Simulation summary

Compound; System; Theory; Remark; ΔE(stoichiometric → N-rich interface), with N taken from N₂ at 0 K, uncorrected [eV per N added]
Pt(111)/wz-AlN(0001)/Pt(111) heterostructure under short-circuit conditions; 8 cation planes thick, fcc Pt strained to fit the film, abrupt single-domain model, with 1/3 N added for each outermost cation at its top interface, polarized away from the top interface; RPBE on r²SCAN+rVV10 geometries; "not checked against measurements; an electrode reconstructed; an electrode reconstructed in the reference capacitor; includes any change in the interface's reconstruction"; 1.40
short-circuited Ru(0001)/wurtzite AlN(0001)/Ru(0001) capacitor; 8 cation planes thick, hcp Ru strained to fit the film, abrupt single-domain model, with 2/3 N added for each outermost cation at its top interface, polarized toward the top interface; RPBE on r²SCAN+rVV10 geometries; "not checked against measurements; includes any change in the interface's reconstruction"; -0.24
shorted Hf₀.₅Zr₀.₅O₂ FeCAP (Pca21 phase, (001) orientation) with RuAl(110) on both sides; N = 8 cation planes, ordered alloy, CsCl-type RuAl electrodes strained to the film, abrupt, single domain, P zero in cubic fluorite, 1/2 extra N per outermost cation at the top interface, P pointing toward the bottom interface; PBEsol with a finer k-mesh on r²SCAN+rVV10 geometries; "not checked against measurements; includes any change in the interface's reconstruction"; -0.85